the reaction RuH2(PF3)4* → RuH2(PF3)3* + PF3* on Al-terminated RuAl(100) precovered with 1.9 CH3CH(CH2)CH3 per nm², 1.61 nm² cell by RPBE//rev-vdW-DF2 (remark: any barrier to entering the layer is left out; further bonds break past the saddle) => transition-state energy relative to the gas-phase reactant 1.40 eV